DFT results

DFT-PBEsol run on Cu2InAlSe4 (#121) finished: formation energy = -0.50 eV per atom